Calculated properties

C13H10Cl2N2O (space group C2/c, #15)
functional: HSE06 hybrid DFT
calculated smallest direct band-gap energy E_g,dir: 4.46 eV
calculated fundamental gap including spin–orbit effects: 4.33 eV

Cs6WP4 (space group P63mc, #186)
functional: HSE06 hybrid DFT
calculated smallest direct band-gap energy E_g,dir: 1.24 eV
calculated fundamental gap including spin–orbit effects: 1.08 eV
calculated minimum direct band gap with spin-orbit coupling: 1.23 eV

Pr2(CN2)NBr (space group Cmmm, #65)
functional: HSE06 hybrid DFT
remark: 4f levels left out
calculated smallest direct band-gap energy E_g,dir: 3.19 eV

KPuSnF6 (space group P3, #143)
functional: HSE06 hybrid DFT
calculated smallest direct band-gap energy E_g,dir: 3.65 eV

P2H (space group C2/m)
functional: HSE06 hybrid DFT
calculated smallest direct band-gap energy E_g,dir: 2.50 eV
calculated fundamental gap including spin–orbit effects: 2.33 eV

Pb2Zn3(PO4)2(TeO3)2 (space group P21/c, #14)
functional: HSE06 hybrid DFT
calculated smallest direct band-gap energy E_g,dir: 4.41 eV
calculated fundamental gap including spin–orbit effects: 4.07 eV
calculated minimum direct band gap with spin-orbit coupling: 4.24 eV

K3Na3PbCl8 (space group R-3m, #166)
functional: HSE06 hybrid DFT
calculated smallest direct band-gap energy E_g,dir: 5.27 eV
calculated fundamental gap including spin–orbit effects: 4.43 eV
calculated minimum direct band gap with spin-orbit coupling: 4.65 eV

NaAu3HfTe4 (space group P-43m)
functional: HSE06 hybrid DFT
calculated smallest direct band-gap energy E_g,dir: 1.66 eV
calculated fundamental gap including spin–orbit effects: 1.32 eV
calculated minimum direct band gap with spin-orbit coupling: 1.59 eV

Na2CeSb2S6 (space group C2/m, #12)
functional: HSE06 hybrid DFT
calculated smallest direct band-gap energy E_g,dir: 1.50 eV
calculated fundamental gap including spin–orbit effects: 1.36 eV
calculated minimum direct band gap with spin-orbit coupling: 1.37 eV

Ra2AsI (space group R-3m, #166)
functional: HSE06 hybrid DFT
calculated smallest direct band-gap energy E_g,dir: 1.86 eV
calculated fundamental gap including spin–orbit effects: 1.74 eV
calculated minimum direct band gap with spin-orbit coupling: 1.74 eV

TcBr3Cl (space group Cc)
functional: r2SCAN+rVV10
calculated smallest direct band-gap energy E_g,dir: 1.46 eV

CaZn2Ti8O19 (space group P1, #1)
functional: HSE06 hybrid DFT
calculated smallest direct band-gap energy E_g,dir: 4.34 eV
calculated fundamental gap including spin–orbit effects: 4.33 eV